First-principles data

pristine m-ZrO2(001), ordered monolayer of the alcohol C4H10O (R-OH → RO* + H*, R = butyl, H* on a surface anion), 3.73 molecules per nm², 1 per cell
functional: rev-vdW-DF2
remark: this kind of calculation missed its lab check
SAM thickness (uncoated surface's top atom to molecules' top atom, H atoms excluded): 3.6 Å

Ru (#194), Ar diffusing interstitially, in the slowest direction, along [001]
functional: PBEsol + harmonic transition-state theory on rescaled r2SCAN geometries and vibrations
remark: not checked against measurements; the small cell strains the interstitial, raising its energy; the small cell strains the saddle, raising its energy; most of the impurity would be trapped at vacancies, so a measured diffusivity would be lower
log₁₀[D(100 °C)/(m² s⁻¹)]: -21.0
log₁₀[D(400 °C)/(m² s⁻¹)]: -14.3
log₁₀[D(800 °C)/(m² s⁻¹)]: -11.3
activation energy for diffusion from the Arrhenius slope at 400 °C: 1.10 eV
log10 D0 (D0 in m²/s, T = 400 °C): -6.1

Al3O3N with an amorphous structure, one N2 molecule, at one cell's bottleneck, in a ring of 6 Al, 1 N and 5 O atoms, centred 0.91 Å from the nearest atom of the undisturbed glass, closest contact N to Al 2.17 Å
functional: r2SCAN on r2SCAN+rVV10 geometries
remark: not checked against measurements; a learned potential made the glass; bonds of the glass change; for the intact gas, which may also react with the glass
activation energy for permeation, from the gas phase to the top of the easiest path through the glass: 5.25 eV
bottleneck energy of the easiest diffusion path through the glass, relative to the most stable site: 3.14 eV

gas-phase reaction Mo(CH2CHCH2)4 + CH3OH → Mo(CH2CHCH2)3(CH3O) + CH3CHCH2
functional: ωB97M-V//ωB97X-D3(BJ)
Eckart-barrier tunneling enhancement factor at the highest saddle point at 100 °C: 2.8
Eckart-barrier tunneling enhancement factor at the highest saddle point at 200 °C: 1.8
Eckart-barrier tunneling enhancement factor at the highest saddle point at 300 °C: 1.5
Eckart-barrier tunneling enhancement factor at the highest saddle point at 400 °C: 1.3

otherwise H-covered diamond(111), reaction H(g) + SiH3* → SiH2* + H2(g) (abstraction by a radical) at a surface C atom, a neighbouring C bears H, 0.88 nm² cell
functional: RPBE//r2SCAN+rVV10
remark: not checked against measurements
pre-reaction adsorption energy, negative when bound: 0.09 eV
net reaction energy including product desorption, from separated reactants to separated products: -0.89 eV
reaction energy from separated reactants to adsorbed products, before desorption: -0.88 eV
E_des (product): -0.02 eV

amorphous In2O3, O atom (bonded to 4 In at 2.10 to 2.28 Å), defect-free, quenched sample 7
functional: r2SCAN with semicore states
remark: such values missed their lab check; a learned potential made the glass
¹⁷O quadrupolar coupling constant C_Q: -1.69 MHz

bare α-Al2O3(1-102), C atom (in C2H5S; bonded to 3 H and C) of reacted EtSH (split into C2H5S (on Al) and H (on O)), coverage 0.82 per nm²
functional: HSE06 ΔSCF on r2SCAN+rVV10 geometries
remark: not checked against measurements; other products may be lower
C 1s core-electron binding energy shift (ΔCEBE) from C bonded to 3 H and C in an isolated EtSH molecule: -0.92 eV

hydrolytic cleavage of the Si-C linkage of SiF3-CH2F by H3O⁺(aq) (cluster model, low-k film as deposited or plasma-treated), 3 further explicit waters, etchant at 1 mol/L, associative path
functional: ωB97M-V/C-PCM//B3LYP-D4
remark: this method missed its lab check; probably too high, as the hydronium must stay beside the bond
Gibbs free energy barrier at 25 °C (largest rise from the reactants or any preceding minimum): 187.0 kJ mol⁻¹
common logarithm of the transition-state theory (TST) rate per bond per second in 1 molar etchant at 25 °C: -20.0

Pt (Fm-3m), free-standing 1.13 nm thick (111) film, 5 atomic layers, with 7.5 H atoms/nm² adsorbed in an ordered layer on the top face, 300 K, current along [10-1]
functional: r2SCAN on rescaled PBEsol geometries
remark: not checked against measurements
ballistic Landauer conductance per unit width at μ − EF = -0.2 eV: 23.8 G₀/nm
ballistic Landauer conductance per unit width at μ − EF = -0.1 eV: 25.3 G₀/nm
ballistic Landauer conductance per unit width at μ − EF = +0.1 eV: 19.4 G₀/nm
ballistic Landauer conductance per unit width at μ − EF = +0.2 eV: 16.9 G₀/nm

2H-MoS2, defect pair of a N atom occupying a S lattice site and a Re atom occupying a Mo lattice site (N(S)–Re(Mo)), 2H polytype, at the measured lattice, charge 0, Cs symmetry
functional: RPBE
N–Re bond length at the defect: 2.022 Å

bare (010)-oriented β-Ga2O3 surface, C atom (bonded to 3 H and Si; C-Si 1.85 Å) of intact adsorbed SiMe2(NMe2)2, coverage 0.73 per nm²
functional: HSE06 ΔSCF on r2SCAN+rVV10 geometries
remark: not checked against measurements; the surface is metastable, as it has a lower form; at best metastable, as a reacted form is lower
C 1s XPS chemical shift vs. C bonded to 3 H and one Si in gas-phase BDMADMS: 0.92 eV

aqueous conversion of [Ag(C2O4)(OH)]²⁻ (linear, singlet, ligand bound by 1 carboxyl O) to [Ag(C2O4)(OH)]²⁻ (T-shaped, singlet, ligand bound by 2 carboxyl O), ligand, in any protonation state: oxalate
functional: ωB97M-V/SMD//B3LYP-D4 with no outer waters
remark: not checked against measurements
standard ΔG at 25 °C: 2.7 kJ mol⁻¹

amorphous Ga-Zn mixed oxide with a molar Ga-to-Zn ratio of 1:1, Zn atom (bonded to 4 O at 1.89 to 2.03 Å), defect-free, quenched sample 3
functional: r2SCAN with semicore states
remark: such values missed their lab check; a learned potential made the glass; the sign means little, as η is near 1
⁶⁷Zn quadrupolar coupling constant C_Q: 18.6 MHz

wurtzite ZnO, defect pair of an Ag atom occupying a Zn lattice site and a Mg atom occupying a Zn lattice site (Ag(Zn)–Mg(Zn)), charge +1, spin 1, about C1 symmetry, nucleus: O with 1 Mg at 1.93 Å, 2 Zn at 1.98 to 2.00 Å and 1 Ag at 2.09 Å, 2.09 Å from the atom with the most spin
functional: hybrid DFT (HSE06)
remark: the sign means little, as η is near 1
¹⁷O quadrupole coupling constant: 3.11 MHz
η: 0.97

wurtzite Al0.67Sc0.33N co-doped with Zn (8.33% of cation sites) and Ti (8.33% of cation sites), stress-free, one quasi-random Al24Sc16Ti4Zn4N48 cell, lowest unconstrained path found for polarization reversal in 48 formula units
functional: DFT (r2SCAN)
remark: not checked against measurements
ferroelectric switching energy barrier: 48.5 meV per formula unit

gaseous POCl3, name: phosphoryl chloride
functional: binary-encounter-Bethe (BEB) theory on G0W0 levels//ωB97X-D3(BJ)
remark: not checked against measurements
electron-impact TICS at 15 eV: 1.11 Å²
electron-impact TICS at 20 eV: 4.15 Å²
electron-impact TICS at 30 eV: 8.69 Å²
electron-impact TICS at 50 eV: 12.6 Å²
electron-impact TICS at 70 eV: 13.5 Å²
electron-impact TICS at 100 eV: 13.2 Å²

clean rutile TiO2 (110) surface, ordered monolayer of the phosphonic acid C6H6F9O3P (R-PO(OH)2 → RPO3H* + H*, R = 1H,1H,2H,2H-perfluorohexyl, H* on a surface anion), 3.49 molecules per nm², 2 per cell
functional: BEEF-vdW on rev-vdW-DF2 geometries
remark: not checked against measurements; sensitive to the slab's thickness; protons moved, so the layer isn't quite the equation's product
reaction energy per molecule relative to the uncoated surface and gas-phase molecules (negative = favorable): -2.09 eV

cubic GaP, Au atom occupying a Ga lattice site (Au(Ga)), charge +1, spin 3/2, about Td symmetry, nucleus: P with 4 Ga at 2.36 to 2.37 Å, 5.95 Å from the atom with the most spin, mean of 12 alike
functional: PBEsol on HSE06 geometries
remark: the ground state is unsure; a mean over unlike nuclei or directions; not a gapped ground state in this method
Voronoi spin population of the atom: 0.039 electrons

SiH3N(CH3)2 on the Ni/Si-terminated NiSi(010) surface (b < a < c setting)
functional: detailed balance with unit sticking on r2SCAN+rVV10//rev-vdW-DF2
remark: the same calculation in rev-vdW-DF2 missed its lab check on binding energies; some starts fell apart, so it may be short-lived
log10(k_des/s⁻¹) at 200 °C: -2.5
log10(k_des/s⁻¹) at 300 °C: 1.3
log10(k_des/s⁻¹) at 400 °C: 3.9

amorphous In-Zn oxide (In:Zn = 2:1), 96 O atoms, defect-free, quenched sample 8
functional: r2SCAN with semicore states
remark: such values missed their lab check; a learned potential made the glass
overall mean magnitude of the ¹⁷O NMR quadrupolar coupling C_Q: 2.82 MHz
¹⁷O QCC C_Q (mean magnitude over the 23 oxygen atoms coordinated to 3 metal centers): 4.49 MHz
¹⁷O QCC C_Q (mean magnitude over the 73 oxygen atoms coordinated to 4 metal centers): 2.30 MHz

reaction Zr(CH3O)(MeCp)2* → Zr(MeCp)2* + CH3O* on Si-terminated ZrSi2(021) (axes c < a < b)
functional: harmonic transition-state theory on rev-vdW-DF2
remark: this method missed its lab check on barriers; the barrier may be far too high, as the top wasn't joined to the reactant; no saddle, as the path falls straight to the products
200 °C forward rate constant, log10(k/s⁻¹): 3.4
300 °C forward rate constant, log10(k/s⁻¹): 5.0
400 °C forward rate constant, log10(k/s⁻¹): 6.1
log₁₀(k_−1/s⁻¹), reverse step, per site with θ = 1 for each reacting adsorbate, T = 300 °C: -1.4

gamma-InSe, Ni interstitial (Ni(i)), with the pure elements as reservoirs
functional: hybrid DFT (HSE06)
remark: a lower state may be missing; a hybrid suits this metal reservoir poorly; not checked against measurements
formation energy for EF in the middle of the band gap: 0.76 eV
q minimizing the formation energy E_f(q) at EF = Eg/2 above the VBM: 1 e
formation energy in the +1 charge state with the Fermi level at the valence band maximum: 0.18 eV
formation energy in the 0 charge state with the Fermi level at the valence band maximum: 0.88 eV

CoAl (#221), under a constant hydrostatic pressure of 4 GPa, in shear on (110) along [001], other stresses relaxed, stress and strain counted from the hydrostatic state
functional: DFT (r2SCAN)
remark: run without spin, though a magnetic state lies lower at the highest stress
strain normal to the shear plane at 1.4% shear strain: 0.0 %
strain normal to the shear plane at 3.5% shear strain: 0.2 %
strain normal to the shear plane at 7% shear strain: 0.6 %
strain normal to the shear plane at 10.5% shear strain: 1.4 %
strain normal to the shear plane at 14% shear strain: 2.4 %
strain normal to the shear plane at 17.5% shear strain: 3.5 %

diffusion of the interstitial C in bulk C54 TiSi2
functional: RPBE+D4
remark: the same calculation in r2SCAN missed its lab check
migration energy: 1.00 eV